Simulation summary

| Compound | Case | Theory | Remark | Result |
|---|---|---|---|---|
| bare α-Al2O3(0001) | reaction SiCl4 → SiCl3* + Cl* (dissociative adsorption), simulation box cross-sectional area: 1.37 nm2 | transition-state theory on RPBE//r2SCAN+rVV10 | r2SCAN+rVV10 missed its lab check on barriers | lg(r/s⁻¹) per vacant site for reaction from the gas phase at 100 °C and 1 Torr -15.3; lg(r/s⁻¹) per vacant site for reaction from the gas phase at 200 °C and 1 Torr -11.8; lg(r/s⁻¹) per vacant site for reaction from the gas phase at 300 °C and 1 Torr -9.5; lg(r/s⁻¹) per vacant site for reaction from the gas phase at 400 °C and 1 Torr -7.9 |
| α-cristobalite SiO₂(101) with a single-silanol surface concentration of 4.9 × 10¹⁴ cm⁻² | reaction O-AlH2(NMe3)* + H2O → O-AlH(OH)(NMe3)* + H2 (co-reactant's ligand exchange; following O-H* + AlH3(NMe3) → O-AlH2(NMe3)* + H2; the grafted Al is bonded to one O of the surface), simulation box cross-sectional area: 1.63 nm2 | transition-state theory on HSE06-D3(BJ)//r2SCAN+rVV10 | r2SCAN+rVV10 missed its lab check on barriers; a higher saddle may lie on the way | lg(r/s⁻¹) per vacant site for reaction from the gas phase at 100 °C and 1 Torr 3.0; lg(r/s⁻¹) per vacant site for reaction from the gas phase at 200 °C and 1 Torr 2.6; lg(r/s⁻¹) per vacant site for reaction from the gas phase at 300 °C and 1 Torr 2.3; lg(r/s⁻¹) per vacant site for reaction from the gas phase at 400 °C and 1 Torr 2.0; log10(k/s⁻¹) from the adsorbed state at 100 °C 4.7; log10(k/s⁻¹) from the adsorbed state at 200 °C 6.2 |
| clean (111)A surface of GaAs with 2×2 reconstruction | reaction Sb(CH3)3(g) → Sb(CH3)2* + CH3* (dissociative adsorption; Sb(CH3)2 goes to the Ga atom and CH3 to the As atom) at two bonded surface atoms (bare Ga and bare As), slab model with a 1.66 nm² lateral cell | transition-state theory on rev-vdW-DF2//r2SCAN+rVV10 | r2SCAN+rVV10 missed its lab check on barriers; a structure isn't fully relaxed | log rate (base 10, s⁻¹ per free site) with the gas at 1 Torr as the initial state, at 400 °C -11.6; log rate (base 10, s⁻¹ per free site) with the gas at 1 Torr as the initial state, at 550 °C -9.2; log rate (base 10, s⁻¹ per free site) with the gas at 1 Torr as the initial state, at 700 °C -7.4; log10(k/s⁻¹) from the adsorbed state at 400 °C -4.2; log10(k/s⁻¹) from the adsorbed state at 550 °C -1.0; log10(k/s⁻¹) from the adsorbed state at 700 °C 1.2 |
| slab of Si(110) whose top-layer atoms are each capped with one H | etch step (*Si)(*SiH)2Si• + BCl3(g) → (*Si)(*SiH)2SiCl + BCl2(g) (the dangling bond taking Cl from BCl3), simulation box with 1.25 nm² in-plane area | transition-state theory on RPBE//r2SCAN+rVV10 | r2SCAN+rVV10 missed its lab check on barriers; semilocal DFT tends to lower or remove radicals' barriers | log10 of the rate of passage through the TS in s⁻¹ per free site from the gas-phase reactant at 1 Torr and 25 °C -20.9; log10 of the rate of passage through the TS in s⁻¹ per free site from the gas-phase reactant at 1 Torr and 250 °C -10.9; log10 of the rate of passage through the TS in s⁻¹ per free site from the gas-phase reactant at 1 Torr and 600 °C -5.4 |
| clean monoclinic ZrO₂(001) surface | etch step SF6(g) → F (on 2 Zr) + SF5 (on 1 O and 1 Zr) (SF6 breaking its S-F bond), periodic surface cell, 1.07 nm² in area | transition-state theory on RPBE//r2SCAN+rVV10 | not checked against measurements; a lower path may exist; the surface is metastable, as it has a lower form | lg(r/s⁻¹) per free surface site at 25 °C, starting from the gas at a pressure of 1 Torr -18.8; lg(r/s⁻¹) per free surface site at 250 °C, starting from the gas at a pressure of 1 Torr -9.2; lg(r/s⁻¹) per free surface site at 600 °C, starting from the gas at a pressure of 1 Torr -3.8 |
| slab of Ge(110) whose top-layer atoms are each capped with one H | etch step (*Ge)(*GeH)2GeI + HI(g) → (*GeH)2GeI2 + *GeH (HI breaking the Ge-Ge back bond), simulation box with 1.36 nm² in-plane area | transition-state theory on rev-vdW-DF2//r2SCAN+rVV10 | r2SCAN+rVV10 missed its lab check on barriers; other bonds change too | log10 of the rate of passage through the TS in s⁻¹ per free site from the gas-phase reactant at 1 Torr and 25 °C -21.0; log10 of the rate of passage through the TS in s⁻¹ per free site from the gas-phase reactant at 1 Torr and 250 °C -10.6; log10 of the rate of passage through the TS in s⁻¹ per free site from the gas-phase reactant at 1 Torr and 600 °C -4.8; log10(k/s⁻¹) for barrier crossing from the adsorbed state at 25 °C -15.0; log10(k/s⁻¹) for barrier crossing from the adsorbed state at 250 °C -3.3 |
| otherwise H-passivated C(110) diamond surface | reaction C2H4(g) → C2H4* (addition to dangling bonds; one C atom bonds to each site) at two top atoms that face each other across a trough (bare C and bare C), slab model with a 1.07 nm² lateral cell | transition-state theory on RPBE//r2SCAN+rVV10 | r2SCAN+rVV10 missed its lab check on barriers | log rate (base 10, s⁻¹ per free site) with the gas at 1 Torr as the initial state, at 700 °C -3.3; log rate (base 10, s⁻¹ per free site) with the gas at 1 Torr as the initial state, at 900 °C -2.3; log rate (base 10, s⁻¹ per free site) with the gas at 1 Torr as the initial state, at 1100 °C -1.6 |
| hydroxylated monoclinic HfO2(-111), with 2.3 terminal OH and 2.3 bridging OH per nm² | reaction O-Si(OEt)3* + H2O → O-Si(OH)(OEt)2* + EtOH (co-reactant's ligand exchange; following O-H* + Si(OEt)4 → O-Si(OEt)3* + EtOH; the grafted Si is bonded to two O of the surface), 1.31 nm² cell | transition-state theory on RPBE//r2SCAN+rVV10 | r2SCAN+rVV10 missed its lab check on barriers; a higher saddle may lie on the way; the barrier may be largely the molecule's release from another site | log rate (base 10, s⁻¹ per free site) with the gas at 1 Torr as the initial state, at 300 °C -6.0; log rate (base 10, s⁻¹ per free site) with the gas at 1 Torr as the initial state, at 400 °C -4.9; log10(k/s⁻¹) from the adsorbed state at 100 °C -6.3; log10(k/s⁻¹) from the adsorbed state at 200 °C -2.2; log10(k/s⁻¹) from the adsorbed state at 300 °C 0.4; log10(k/s⁻¹) from the adsorbed state at 400 °C 2.3 |